Computed values

| Formula | Symmetry | System | Theory | Remark | Result |
|---|---|---|---|---|---|
| bare, unpassivated (0001) surface of the α polymorph of Al2O3 | - | C atom (bonded to H and 2 C) of intact adsorbed acetylacetone (enol), adsorbed at a surface density of 0.73 × 10¹⁴ per cm² | HSE06 ΔSCF on r²SCAN+rVV10 geometries | not checked against measurements; at best metastable, as a reacted form is lower; less sure, as electrons probably drifted into a level that the hole pulls down | C 1s BE shift (ref. C bound to H and 2 C in Hacac vapor) 0.57 eV |
| amorphous InGaZnO4 quenched at 270 K/ps | - | In atom (neighbours O at 2.07, 2.09, 2.15, 2.26 and 2.27 Å; nearest metal Zn at 3.09 Å; 5.61 Å from the defect) at an O vacancy (charge +1; the missing O was bonded to 2 In and 1 Ga; nearest metals In at 2.0 Å, In at 2.1 Å, Ga at 2.3 Å, Ga at 3.5 Å and In at 3.8 Å) | HSE06 on r²SCAN geometries | a learned potential made the glass; this form is never the stable one in HSE06 | Ns↑ − Ns↓ in the atom's PAW sphere 0.002 electrons; p component of the local spin magnetization in the PAW sphere 0.001 electrons; d-orbital spin population in the atom's PAW sphere 0.001 electrons |
| the gas-phase dissociation LuH → Lu + H | - | - | r²SCAN-D4//ωB97X-D3(BJ) | not checked against measurements; includes a large, rough spin-orbit shift; an atom's spin-orbit lowering may be too small | BDE(0 K) 2.91 eV |
| clean TiN(100) | - | reaction Ru(EtCp)2 → C14H17Ru* + H* (by C-H scission, with the H going to the surface's N; Ru(EtCp)2 = bis(ethylcyclopentadienyl)ruthenium), A = 1.16 nm², P = 10 Pa | transition-state theory on rev-vdW-DF2//r²SCAN+rVV10 | this method missed its lab check on sticking probabilities; crowded by its periodic images; its electronic state is in doubt; with estimated vibrations | common logarithm of the forward reaction rate coefficient (per second, from the adsorbed state) at 250 °C 4.9 |
| clean NiAl(110) | - | C atom (bonded to 3 H and C; one of 3 alike) of intact adsorbed GaEt3, adsorbed at a surface density of 1.08 × 10¹⁴ per cm² | r²SCAN ΔSCF on r²SCAN+rVV10 geometries | not checked against measurements; at best metastable, as a reacted form is lower | C 1s CLS (reference: C bonded to 3 H and C in gas-phase Et3Ga, work function φ of the adsorbate-free surface added) -1.24 eV; initial-state part of the C 1s shift (relative to C bonded to 3 H and C in gaseous GaEt3, after adding the adsorbate-free surface's work function) 0.80 eV; final-state (screening) part of the C 1s shift (relative to C bonded to 3 H and C in gaseous GaEt3, after adding the adsorbate-free surface's work function) -2.04 eV |
| an adlayer of atomic Cl on Si-terminated NiSi2(111) | - | 1.15 nm² cell | rev-vdW-DF2 | - | electron work function at a surface coverage of 0.9 nm⁻² 4.95 eV; average net Bader charge on each adsorbate at 0.9 nm^-2 -0.72 e; electron work function at a surface coverage of 3.5 nm⁻² 5.50 eV; average net Bader charge on each adsorbate at 3.5 nm^-2 -0.71 e; electron work function at a surface coverage of 5.2 nm⁻² 5.64 eV; average net Bader charge on each adsorbate at 5.2 nm^-2 -0.70 e |
| clean C54-TiSi2(001) surface | - | reaction Hf(NMe2)4 → Hf(NMe2)3* + NMe2* (Hf(NMe2)4 = tetrakis(dimethylamido)hafnium), surface cell area 1.57 nm² | RPBE//r²SCAN+rVV10 | r2SCAN+rVV10 missed its lab check on barriers; the slab has a lower form | activation barrier from the adsorbed state 0.60 eV; energy of the transition state with respect to the separated reactants 0.17 eV |
| gas-phase ligand-exchange reaction ScCl3 + AlH(CH3)2 → ScHCl2 + Al(CH3)2Cl | - | - | collision-limit rate theory on PW6B95-D3(BJ)//ωB97X-D3(BJ) | not checked against measurements; no saddle was found, and the real rate may be far lower; the pair may be trapped as a complex | upper bound on log10(k∞/cm³ molecule⁻¹ s⁻¹) at 100 °C -15.8; upper bound on log10(k∞/cm³ molecule⁻¹ s⁻¹) at 200 °C -14.2; upper bound on log10(k∞/cm³ molecule⁻¹ s⁻¹) at 300 °C -13.2; upper bound on log10(k∞/cm³ molecule⁻¹ s⁻¹) at 400 °C -12.5 |
| the reaction AlF3* → AlF2* + F* on Al/Co-terminated CoAl(110) | - | - | optB88-vdW//rev-vdW-DF2 | the same calculation in rev-vdW-DF2 missed its lab check | activation barrier relative to the adsorbed reactant 0.67 eV; apparent activation energy relative to the gas-phase reactant -1.25 eV |
| amorphous mixed oxide of indium, gallium and zinc in the atomic proportions 1:1:4 | - | Zn atom (bonded to 4 O; 3.86 Å from the defect) at interstitial H (charge +1; as a hydroxyl; nearest metals Ga at 2.5 Å, Zn at 2.5 Å, Zn at 2.5 Å, Zn at 2.6 Å and Zn at 2.9 Å) | r²SCAN | not checked against measurements; a learned potential made the glass; without the cell's charged background, about 0.2 eV higher per unit of positive charge; with the core hole its sign may differ | initial-state Zn 1s binding energy relative to the average for zinc in the defect-free film 0.07 eV; Zn 1s binding energy shift in the initial-state approximation, relative to the same atom without the defect -0.01 eV |
| YNi12B6 | R-3m | r2SCAN-optimized geometry | LAK + Boltzmann transport with a constant mean free path | the same calculation in r2SCAN missed its lab check | ordinary low-field Hall coefficient RH for B ∥ a at 295 K (negative for electrons) -1.11 ×10⁻¹⁰ m³/C; ordinary Hall resistivity per unit field ρH/B at 295 K for weak B along c (negative for electron-like conduction) 1.41 ×10⁻¹⁰ m³/C; orientation-averaged normal Hall coefficient at 295 K (low field, negative for n-type conduction) -0.271 ×10⁻¹⁰ m³/C |
| gas-phase reaction CH3C(CH3)C(CH3)CH3 → CH3C(CH2)C(CH3)CH3 + H | - | - | r²SCAN+rVV10//PBE0-D3(BJ) | not checked against measurements | enthalpy change for the reaction at 298 K 331.0 kJ mol⁻¹ |
| pristine Rh(111) | - | ordered monolayer of the thiol C18H38S (R-SH → RS* + ½ H2, R = octadecyl), 2-molecule cell, 4.6 molecules/nm² | rev-vdW-DF2 | not checked against measurements | energy of reaction per attached molecule starting from the unfunctionalised substrate and the gas (negative if downhill) -3.42 eV; area-normalized reaction energy with respect to the uncoated substrate and the vapor (negative values favorable) -15.7 eV/nm²; bare-substrate work function 5.46 eV |
| BCl adsorbed on Ru(0001) precovered with 23.6 B per nm² | - | 1.02 nm² cell | RPBE//rev-vdW-DF2 | the same calculation in rev-vdW-DF2 missed its lab check on clean surfaces; the surface itself rearranges; the layer has a lower arrangement that the search missed; the search may have missed a lower arrangement of the layer | energy of formation from BH3(g), HCl(g) and H2(g) -2.23 eV; coverage-induced change in adsorption energy from the clean surface (positive if weaker) -0.17 eV |
| gaseous Mo(CO)5(PMe3) | - | name: pentacarbonyl(trimethylphosphine)molybdenum | binary-encounter-Bethe (BEB) theory on Hartree-Fock orbitals with an ωB97M-V threshold | not checked against measurements; Hartree-Fock's electronic state may differ from DFT's | 50 eV total electron ionisation (EI) cross-section 27.1 Å²; 70 eV total electron ionisation (EI) cross-section 29.5 Å²; 100 eV total electron ionisation (EI) cross-section 29.4 Å²; 200 eV total electron ionisation (EI) cross-section 24.2 Å²; 500 eV total electron ionisation (EI) cross-section 14.7 Å²; 1000 eV total electron ionisation (EI) cross-section 9.01 Å² |
| Cl-terminated Si(001)-(2×1) | - | reaction H(g) + Cl* → HCl(g) (abstraction by a radical) at a surface Ge atom next to Ge, 2.36 nm² supercell | HSE06-D3(BJ)//r²SCAN+rVV10 with a CCSD(T) cluster correction | r2SCAN+rVV10 missed its lab check on barriers | activation energy from the adsorbed state 0.24 eV; ETS − E(separated reactants) 0.22 eV; reverse reaction barrier relative to the adsorbed product state 1.39 eV; maximum uphill energy along the full pathway through desorption, from any state to any later one 0.26 eV |
| AlCl3 on a GaN(10-10) slab terminated by one NH2 per top Ga atom and one H per top N atom | - | adsorbed as the whole molecule, 1.01 per square nanometre | r²SCAN+rVV10 | not checked against measurements; counts from the monomer, though the vapour can be largely dimers | ΔE_ads (negative means binding) -2.82 eV |
| gas-phase reaction CH3CHCHN(CH3)CH3 → HN(CH3)2 + CH3CCH | - | - | ωB97M-V//PBE0-D3(BJ) | not checked against measurements | enthalpy change for the reaction at 298 K 144.0 kJ mol⁻¹ |
| process H2O + Si(SiH3)(OSiH3)3 → SiH3(OH) + Si(OH)(SiH3)(OSiH3)2 in the aqueous phase | - | non-ionized species at 1 mol·L⁻¹ in pure water, solvent not modeled explicitly | DLPNO-CCSD(T)/CBS//B3LYP-D4 plus ωB97M-V/SMD solvation | checked against only a few measurements | Gibbs free energy change for the reaction at 25 °C 10.2 kJ mol⁻¹ |
| m-HfO2(-111)-supported Ni_4 cluster (bare support) | - | putative global minimum, unreacted with the surface | PBEsol | the same calculation in r2SCAN+rVV10 missed its lab check | excess energy per atom relative to the bulk metal 1.72 eV; mean adsorption energy per atom relative to free atoms (positive = exothermic) 3.74 eV; dissociation energy into adsorbed 2-atom and 2-atom clusters 1.89 eV |
| an isolated pair of neutral Ga and I atoms | - | lowest electronic state found, relative to the separate atoms | scalar-relativistic MP2 | not checked against measurements | energy relative to the separated atoms at R = 0.7 Å 787.1 eV; energy relative to the separated atoms at R = 0.8 Å 478.2 eV; energy relative to the separated atoms at R = 0.9 Å 290.8 eV; energy relative to the separated atoms at R = 1 Å 179.7 eV; energy relative to the separated atoms at R = 1.1 Å 113.8 eV; energy relative to the separated atoms at R = 1.2 Å 73.66 eV |
| gaseous bis(acetylacetonato)zinc (Zn(acac)2) | - | O atom (bonded to C and Zn; one of 4 alike), isolated molecular species | HSE06 ΔSCF on r²SCAN+rVV10 geometries | its lab check passed, but lacked some of these elements | O 1s core ionization energy (vacuum-level reference, calibrated using one measured peak) 537.08 eV; EB(O 1s) − EB(O 1s of O bonded to 2 H in gas-phase H2O) -2.82 eV |
| surface step ScCl3* + AlCl2* → AlCl3* + ScCl2* on the Al/Sc-terminated (111) face of Al3Sc | - | - | RPBE//rev-vdW-DF2 | the barrier may be too low, as DFT didn't follow the whole path; the top lies below the separated reactants or products | E_act vs. separately adsorbed reactants 0.81 eV |
| WO3 | P2_1/c | Mo substitutional on W, μi = μi(pure element) for every species | HSE06 | a hybrid suits this metal reservoir poorly; not checked against measurements | E_form (EF at midgap) 1.08 eV; thermodynamically stable charge state at EF = E_VBM + Eg/2 0.00 e; formation energy E_f of the defect with charge +2 for a Fermi level at the top of the valence band -0.38 eV; formation energy E_f of the defect with charge 0 for a Fermi level at the top of the valence band 1.08 eV |